We ran r2SCAN+rVV10 on r2SCAN geometries on cleavage on the (110) plane of RuTi [Pm-3m] (cut between atomic planes 2.17 Å apart, with Ru and Ti outermost on both sides) (remark: not checked against measurements) and found that its relaxed W_sep (1×1 cell, total for the two surfaces) is 6.20 J/m^2, its ideal work of separation W_sep to create two unrelaxed surfaces is 6.51 J/m^2 and its maximum traction under rigid separation (estimated at the r2SCAN peak-traction opening) is 38.4 GPa.
We ran PBEsol on rescaled r2SCAN geometries on brittle cleavage along a (0001) sheet of Al solutes occupying Ru lattice sites in ruthenium (Ru) [P6_3/mmc] (5.26 Al atoms/nm² (1 per 3 primitive surface cells), charge-neutral supercell, cleaved between atomic layers 2.13 Å apart) (remark: not checked against measurements) and found that its ideal work of separation to form two relaxed surfaces is 5.15 J/m^2.
We ran PBEsol on rescaled r2SCAN geometries on cleavage fracture along a (110) sheet of H_i defects in niobium (Nb) [Im-3m] (3.24 H atoms/nm² (1 per 4 primitive surface cells), charge-neutral supercell, cleaved between atomic layers 2.34 Å apart) (remark: not checked against measurements) and found that its ideal work of separation to form two relaxed surfaces is 4.38 J/m^2.
When cleavage on the (110) plane of TaAl3 [I4/mmm] (D022 structure, with a stepped cut in a cell of 5.42 × 8.50 Å) is calculated with RPBE on rescaled r2SCAN geometries (remark: not checked against measurements), the relaxed work of separation W_sep for the lowest-energy structure found with r2SCAN (both surfaces combined) is 3.39 J/m^2.